Simulation summary

Q: What does HSE06 give for trigonal Li₂O₄SiSr [No. 152]?
A: The ΔHf is -2.77 eV/atom.